DFT results

At the PBE level, defect pyrochlore CsFe2F6 (#227) shows a density of 3.96 g/cm3, an E_compound − E_competing phases of -53 meV atom⁻¹, a cohesive energy per atom of 4.29 eV atom⁻¹ and a total DOS at the Fermi energy of 0.56 per eV per atom.
According to HSE06, Li5Mg2Ge (P4/mmm) has a calculated VBM–CBM gap of 0.00 eV.
According to r²SCAN+rVV10, TcBr4 (technetium tetrabromide) (#10) has a magnetization M of 0.00 Bohr magnetons per atom.
According to r2SCAN, Bi2WO6 (bismuth tungstate) (#12) has a calculated VBM–CBM gap of 2.40 eV.
At the r2SCAN level, Mg3SiO4F2 (Pnma) shows an ε∞ (r2SCAN) of 2.46.
At the r²SCAN+U level, CoF3 (C2/c) shows a density of 4.01 g/cm3. In the lab, CoF3 (phase not stated) shows a density of 3.88 g/cm³ (hexagonal crystals).
At the r2SCAN level, Ba2Fe3As4 (barium iron arsenide) (#72) shows a ΔHf of -0.69 eV atom⁻¹.
According to vdW-DF-cx, LuOF (P4/nmm) has a density of 10.62 g/cm3.
According to HSE06, Na2HgSnTe4 (sodium mercury tin telluride) (#121) has a calculated Eg^dir of 1.02 eV, a density of 5.76 g/cm3 and an E_compound − E_competing phases of 28 meV atom⁻¹.
According to r2SCAN, La3SnSe3 (C2) has a density of 6.42 g/cm3, an E_compound − E_competing phases of 21 meV atom⁻¹ and a cohesive energy per atom of 5.17 eV atom⁻¹.
At the r²SCAN+rVV10 level, B2As4O9 (#146) shows a calculated VBM–CBM gap of 4.03 eV.
According to r2SCAN, Na2PuF6 (P3) has a ΔHf of -3.55 eV atom⁻¹.